First-principles data

When As substituting for N (site 3 of 3) in Ga4Al2N5P (space group R3) (1 in 10) is calculated with HSE06 (remark: doubtful: it includes the strain energy of another functional's geometry), the substitutional energy is 2.5 eV.
When Ge replacing As (site 3 of 4) in GaIn<sub>3</sub>P<sub>2</sub>As<sub>2</sub> (space group R3m) (1 in 12) is calculated with HSE06, the substitutional energy is 1.6 eV.
When Li replacing Zn in ZnSnCdO<sub>3</sub> (space group P2<sub>1</sub>/m) (1 in 4) is calculated with OFR2 (remark: doubtful: it includes the strain energy of another functional's geometry), the substitutional energy is -0.3 eV.
When Sn substituting for Ga in a sheet of GaSF (1 in 12) is calculated with BLYP (remark: doubtful: it includes the strain energy of another functional's geometry), the substitutional energy is 1.8 eV.
We ran r²SCAN+rVV10 on Cu replacing Ge in Ni<sub>2</sub>GeO<sub>4</sub> (space group Fd-3m) (1 in 8) (remark: doubtful) and found that its substitutional energy is 4.3 eV.
We ran PBEsol on Ga replacing Cd (site 3 of 4) in Zn<sub>4</sub>Cd<sub>4</sub>Se<sub>7</sub>Te (space group P3m1) (1 in 12) and found that its substitutional energy is 0.6 eV.
When Co replacing Ni in Al<sub>4</sub>CuNiRu<sub>2</sub> (space group Cm) (1 in 4) is calculated with r²SCAN+rVV10 (remark: doubtful: it includes the strain energy of another functional's geometry), the substitutional energy is 0.4 eV.
When Ni replacing Pt in Pd<sub>6</sub>Pt<sub>2</sub>V (space group Fmmm) (1 in 6) is calculated with PET-OMat-S (machine-learned potential), the substitutional energy is 0.3 eV.
We ran PBEsol on Si replacing As in AlIn<sub>3</sub>AsSb<sub>3</sub> (space group P3m1) (1 in 4) and found that its substitutional energy is 1.1 eV.
We ran r2SCAN on I replacing Se in chalcopyrite GaAgSe<sub>2</sub> (1 in 16) and found that its substitutional energy is 1.5 eV.
When S substituting for Se in FrLiHgSe2 (space group I-4m2) (1 in 10) is calculated with r2SCAN, the substitutional energy is 0.0 eV.
When S replacing As in Rb<sub>2</sub>GeAs<sub>2</sub> (space group Ibam) (1 in 12) is calculated with HSE06, the substitutional energy is -0.4 eV.